Al5BN3As3 in P3m1, neutral boron on the aluminum site (site 1 of 5), 48-atom supercell; r²SCAN; density of states within about 0.4 eV of the Fermi level 0.109 states/eV per atom
α-AgGaO2, silver-site lithium, 1 out of 7; HSEsol; calculated widest gap near the Fermi level 2.254 eV; calculated gap between filled and empty levels 2.254 eV; vs expt.: undoped AgGaO2 (α, R-3m): band gap = 2.4 eV